- an extra La atom in amorphous W2C, relaxed from the largest voids, mean over sites: DFT (r2SCAN) (remark: not checked against measurements; a learned potential made the glass) solution energy with respect to elemental bulk La 2.35 eV
- amorphous SnO2 network, one H2 molecule, at one cell's bottleneck, in a ring of 5 Sn and 5 O atoms, centred 1.66 Å from the nearest atom of the undisturbed glass, closest contact H to O 1.70 Å: r²SCAN+rVV10 (remark: not checked against measurements; a learned potential made the glass; for the intact gas, which may also react with the glass) energy barrier for permeation from the gas phase to the highest saddle point on the most favourable path through the glass 1.38 eV, bottleneck energy of the easiest diffusion path through the glass, relative to the most stable site 1.30 eV, ZPE correction to the activation energy of permeation 0.16 eV
- WS2 (2H polytype, P63/mmc) containing 7.7×10²⁰ Sb atoms per cm³ on 2.08% of its S lattice sites, bulk layered host at its undoped r2SCAN+rVV10 lattice constants, regularly spaced neutral dopants, without spin-orbit effects: TASK on r²SCAN+rVV10 geometries (remark: the same calculation in HSE06 missed its lab check) optical m* (undoped host, RBA, same hole density p) 0.760 m₀, unscreened plasmon energy of the undoped host at matched hole density in the rigid-band approximation (RBA) 1.18 eV
- reactant complex of the gas-phase ligand exchange Sn(N(CH3)2)4 + Zn(C2H5)2 → Sn(N(CH3)2)3(C2H5) + Zn(N(CH3)2)(C2H5), singlet state: ωB97X-D3(BJ) scissile Sn–N bond distance 2.03 Å, MBO of the Sn–N bond that breaks in the reaction 0.77, scissile Zn–C bond distance 2.01 Å, MBO of the Zn–C bond that breaks in the reaction 0.95, distance between the Sn and C atoms that become bonded in the reaction 4.01 Å, MBO of the Sn–C bond that forms in the reaction 0.00
- SiOCN (amorphous, 11 at% H, model formula Si40O40N18C10H14), reaction Si-N + CH3OH → Si-OCH3 + H-N of one molecule with one Si-N bond, at the bond with the lowest TS energy found: r²SCAN+rVV10 (remark: barely checked against measurements; the glass is a bond-switching model; probably about 0.2 eV too low, to judge by coupled cluster on molecules; the attacked bond doesn't fully break) activation energy relative to the molecule's lowest-energy state next to the bond 0.85 eV
- ordered Ga0.75Al0.25P [P-43m], lanthanum substitutional on aluminum, atomically ordered alloy: hybrid DFT (HSE06) nearest-neighbor La-P distance (charge state +1) 2.70 Å, off-centre displacement of the La atom at charge +1 0.63 Å, nearest-neighbor La-P distance (charge state 0) 2.74 Å, off-centre displacement of the La atom at charge 0 0.10 Å
- a single Ni adatom on Al(100): r²SCAN+rVV10 d_TS(ad–Al), shortest, lowest-barrier hop 2.28 Å, saddle-point height over the outermost atom of the clean surface, lowest-energy hopping path -0.43 Å, abs(μ_spin) on the adatom (Hirshfeld, easiest-hop saddle) 0.00 μ_B
- amorphous ternary oxide containing indium and zinc in a mole ratio of 1 to 2, O atom (bonded to 1 In and 3 Zn; 2.95 Å from the defect) at an O vacancy holding one H (charge +1; as H on metal; the missing O was bonded to 2 In and 1 Zn; nearest metals Zn at 1.8 Å, In at 2.0 Å, In at 2.3 Å, In at 3.2 Å and Zn at 3.5 Å): HSE06 on r²SCAN geometries (remark: such values missed their lab check; a learned potential made the glass) ¹⁷O C_Q 2.87 MHz
- 4H-silicon carbide [P6_3mc], silicon–silicon complex (Si_C–Si_C), 4H polytype, charge 0, Cs symmetry, local vibrational mode: the 2nd highest of 5, mainly a stretch of Si-Si, in a phonon gap: DFT (r2SCAN) (remark: its lab check passed, but had no case like this) wave number within the harmonic approximation 682 cm^-1, ω_harm (defect ²⁸Si → ³⁰Si) 675 cm^-1, harmonic frequency with ³⁰Si replacing ²⁸Si at a nearby Si site 672 cm^-1
- amorphous In-Ga-Zn oxide (In:Ga:Zn = 2:1:3), defect-free, quenched sample 4: HSE06 ΔSCF on r²SCAN geometries (remark: such values missed their lab check; a learned potential made the glass) change in the mean O 1s − In 3d binding energy difference relative to crystalline In2O3 -0.10 eV, Δ[E_B(O 1s) − E_B(Ga 2p)] (mean binding energies, relative to crystalline β-Ga2O3) -0.56 eV, change in the mean O 1s − Zn 2p binding energy difference relative to crystalline ZnO -0.45 eV
- clean W(110), band of the Mo-O stretch of O bonded to Mo and two W (mixed with the symmetric W-O stretch of O bonded to Mo and two W; one mode per cell) at the reacting site before the step MoO2Cl* → MoO2* + Cl* (earlier: MoO2Cl2 dissociates at its bond to Cl), 1.1 nm² surface cell: r²SCAN+rVV10 (remark: other bonds also changed, which the equation doesn't show) d_avg of the bonds involved in the stretching mode 1.947 Å, bond-parallel Cartesian force constant k_∥ between the two bonded atoms 12.0 eV/Å², portion of the band attributable to the stated motion 71 %
- α-cristobalite SiO2(101) with 4.9 Q³ silanols/nm², C atom (in C12H14O3Y; bonded to 3 C and Y; C-C 1.41 to 1.50 Å, C-Y 2.69 Å) of the adsorbed product of the step O-Y(MeCp)2* + O3 → O-Y(MeCp)(MeCpO3)* (earlier: Y(MeCp)3 binds at O-H and loses MeCp as MeCpH), adsorbed at a surface density of 0.61 × 10¹⁴ per cm²: PBEsol ΔSCF on r²SCAN+rVV10 geometries (remark: its lab check passed, but had no case like this; the product may have lower forms) E_B(C 1s) (adsorbate-free surface E_vac = 0, calibrated to one experimental line) 289.64 eV
- gallium nitride, tin–fluorine complex (Sn_Ga–F_i), charge-state-specific ground-state geometry: hybrid DFT (HSE06) (remark: not checked against measurements) algebraically smallest eigenvalue of P_ij, the elastic dipole tensor, in the +1 charge state with E_F at the valence-band edge (positive if the crystal expands) 17.9 eV, intermediate principal value of the force dipole tensor (elastic dipole, positive for dilation of the crystal) in the +1 charge state, E_F at the valence band top 20.2 eV, most positive principal value of the elastic dipole tensor for charge state +1, Fermi level pinned at the VBM (positive for an expansive defect) 25.9 eV
- ordered Ga0.875Al0.125As [F-43m], germanium substitutional on gallium, ordered compound, not a random alloy, Wyckoff site 4a, 4 × As at d_avg = 2.46 Å, Δμ_i = 0 for every element i (relative to the pure element): r²SCAN with HSE06 band edges (remark: not checked against measurements) midgap formation energy 1.13 eV, lowest-formation-energy charge state at midgap 1 e
- Ir(CH3C(O)CHC(CH2)O)(C2H4)2 adsorbed on Ir(100): RPBE//rev-vdW-DF2 (remark: the same calculation in rev-vdW-DF2 missed its lab check; a bond is so stretched that an adsorbate may be little more than its pieces) formation energy relative to Ir(s), CH4(g), H2O(g) and H2(g) 10.59 eV
- bulk GaSb (F-43m) in which Cd substitutes for 6.25% of the Ga (N_Cd = 1.1×10²¹ cm⁻³), periodically repeated neutral impurity, at the pure host's r2SCAN+rVV10 lattice constants, SOC not included: LAK on r²SCAN geometries (remark: not checked against measurements) valence band maximum relative to the Fermi level 0.359 eV, E_CBM − E_F 1.065 eV
- P-doped amorphous SiO2 (PSG) with eight Si atoms for every P atom (simulation cell Si32P4O74), reaction P-O + H2S → P-SH + H-O of one molecule with one P-O bond, attack on P in one PO4 unit, breaking a representative 1.56 Å bond to the O that bridges 1 P and 1 Si at 153°: r²SCAN+rVV10 (remark: not checked against measurements; the glass is a bond-switching model) reactant complex energy with respect to the isolated molecule and the empty glass 0.29 eV
- adsorbed Co monomer on Cl-modified Rh(111) (¼ ML Cl): DFT (PBEsol) (remark: the added element's arrangement is assumed) shortest distance to an Cl atom at the most stable adsorption site 2.14 Å, vertical distance above the outermost atom of the clean surface, at the minimum-energy site 0.06 Å, net atomic charge from Bader analysis at the most stable site 0.63 e, absolute Hirshfeld spin moment of the adatom at its most stable site 1.74 μ_B
- vacuum-separated Hf0.5Zr0.5O2 (010) slab containing 2 cation planes and constructed from the non-centrosymmetric orthorhombic structure (space group Pca2_1), bare faces, alternately stacked Hf and Zr planes, polar direction parallel to c: one-shot HSE06 on r²SCAN+rVV10 orbitals and geometries (remark: this method missed its lab check; it may have no barrier to the lower form; only metastable; the k-mesh can miss a band edge) ionization energy from the bulk VBM averaged over both surfaces 8.02 eV
- amorphous ternary oxide containing indium and zinc in a mole ratio of 2 to 1, O atom (bonded to 3 In; 3.24 Å from the defect) at two interstitial H from a split H2 (charge 0; as one H on metal and a hydroxyl; the metals nearest to either H are Zn at 1.6 Å, Zn at 1.7 Å, In at 2.6 Å, Zn at 2.6 Å and In at 2.6 Å): LAK on r²SCAN geometries (remark: such values missed their lab check; a learned potential made the glass) ¹⁷O C_Q 4.32 MHz
- single Pb atom on Te-deficient freestanding monolayer 1H-MoTe2, one Te atom removed from the top surface, binding site reached from above the sheet: r²SCAN+rVV10 q_Bader(Pb) 0.29 e, Hirshfeld moment on Pb 0.19 μ_B, total magnetization 2 μ_B, shortest Pb-Mo distance 3.05 Å
- h-BN [P63/mmc], C on B's site next to C on N's site, at the measured lattice, charge +1, spin 1/2, about C2v symmetry, nucleus: C with 1 C at 1.43 Å and 2 B at 1.54 Å, part of the defect and with the most spin: r²SCAN on HSE06 geometries Voronoi atomic spin population ρ 0.503 electrons
- Zn0.67Mg0.33O:Al with compensating cation vacancies, layered hexagonal with the layers fixed flat, cation-site fractions 12.5% Al and 6.25% vacant, no applied stress, one SQS realization with cell contents Zn23Mg16Al6O48: DFT (LDA) (remark: not checked against measurements) a lattice parameter 3.384 Å, unit-cell parameter c 4.219 Å
- pristine NiSi(010) in the Pnma setting with b as the smallest lattice parameter, F atom (bonded to Ta, and to Ni of the surface) of intact adsorbed TaF5, adsorbed at a surface density of 0.89 × 10¹⁴ per cm²: PBEsol ΔSCF on r²SCAN+rVV10 geometries (remark: not checked against measurements; the thin slab distorts; the surface is metastable, as it has a lower form; partly dissociated, with a bond stretched by over 18%; at best metastable, as a reacted form is lower) ΔE_B(F 1s) + Φ(adsorbate-free surface), relative to the average over 5 F bonded to Ta in gaseous TaF5 -3.33 eV
- hexagonal lanthanum oxide, germanium–vacancy complex (Ge_La–V_La), charge -1, spin 1/2, about C1 symmetry, nucleus: O with 4 La at 2.37 to 2.48 Å, 2.78 Å from the atom with the most spin: DD-PBE0 on HSE06 geometries (remark: this charge is never the stable one) ¹⁷O A_iso -7.96 MHz, ¹⁷O dipolar hyperfine coupling T (A∥ = a_iso + 2T) -9.87 MHz, oxygen-17 quadrupole coupling constant (QCC) -1.19 MHz, Voronoi atomic spin population ρ 0.056 electrons
- clean (001) face of TiSi2 in the C54 structure, surface Ti atom (bonded to 7 Si, and to F of the adsorbate; 0.1 Å above the adsorbate-free surface's top heavy atom) beside reacted SF4 (split into S (on Si and Ti), 3 × F (on Ti) and F (on Si and Ti)), adsorbed at a surface density of 0.64 × 10¹⁴ per cm²: RPBE ΔSCF on r²SCAN+rVV10 geometries (remark: its lab check passed, but had no case like this; the thin slab distorts; the surface is metastable, as it has a lower form; its calibration, in a metal, may not carry over; other products may be lower) Ti 2p3/2 core-level binding energy (CLBE, Fermi-level reference, aligned to one measured peak) 454.48 eV
- amorphous LaAlO3 network, reaction Al-O + HCl → Al-Cl + H-O of one molecule with one Al-O bond, at a representative 1.79 Å Al–O bond, with the attacked Al coordinated by 4 O, and the leaving O by 2 Al and 1 La at 93° and 126° to that bond: PBE0-D3(BJ) on r²SCAN+rVV10 geometries (remark: a learned potential made the glass; the molecule falls apart with no barrier; the attacked bond doesn't fully break) computed cell bandgap at the Γ point after the reaction 5.65 eV
- baddeleyite-type hafnium oxide, magnesium–yttrium complex (Mg_Hf–Y_Hf), charge 0, spin 1/2, about C1 symmetry, nucleus: O with 3 Hf at 2.06 to 2.12 Å, 2.56 Å from the atom with the most spin: hybrid DFT (HSE06) oxygen-17 hyperfine interaction tensor eigenvalue closest to zero -0.41 MHz, principal component of A(¹⁷O) with the second-largest magnitude -0.53 MHz, ¹⁷O A-tensor eigenvalue of largest magnitude -24.8 MHz, core-polarization contribution to the ¹⁷O isotropic hyperfine coupling constant 6.64 MHz
- the reaction Co(EtCp)2* → Co(EtCp)* + (EtCp)* on Si-terminated CoSi2(111) precovered with 2.7 N(CH3)2 per nm², 1.49 nm² cell: r²SCAN+rVV10//rev-vdW-DF2 (remark: the same calculation in rev-vdW-DF2 missed its lab check on clean surfaces' barriers; the clean surface's value is doubtful) coverage-induced shift of the transition-state energy from its clean-surface value, both relative to the gas phase 0.88 eV
- Si at the Rh/SiO2 coincidence phase boundary, (111) plane of Rh against the O-terminated (0001) plane of α-quartz SiO2, 0.81 nm² of interface per solute atom, surface cell ratio 13:4, relative rotation 13.9°, residual SiO2 strain -1.5% / -1.5%: DFT (PBEsol) (remark: the same calculation in r2SCAN missed its lab check; an idealized interface, with no sites tried inside the SiO2; may depend strongly on the coverage; the fracture surfaces are metastable; the bare oxygen-rich face may have a lower form) change in Griffith work of interfacial separation per solute atom (Rice-Wang, negative if embrittling), solute on the rhodium fracture surface 1.36 eV
- RhSi [Pnma], dissolved Be, rich limits set by the pure elements or spontaneous vacancies, ignoring other compounds: optB86b-vdW on r²SCAN geometries (remark: the same calculation in r2SCAN missed its lab check) activation energy for Si-vacancy-mediated diffusion at equilibrium under Rh-rich conditions, referenced to the most stable site 2.21 eV, equilibrium activation energy for diffusion by the Si vacancy mechanism, relative to its most stable site (Si-rich limit) 4.59 eV
- fourth transition state for breaking the Si-N bond of Si(NH2)F2-N(SiH3)2 by H2F3⁻ in water, with Si(NH2)F2-N(SiH3)2 as a cluster model of silicon nitride, 3 further explicit waters, etchant at 1 mol/L, associative path; at this point: 2 H transfers: ωB97M-V/SMD//B3LYP-D4 Wiberg bond order (WBO) of the silicon–nitrogen bond to the leaving group 0.54, intrinsic atomic orbital (IAO) charge on the Si center 1.92 e, net atomic charge of the leaving N from IAO population analysis -1.21 e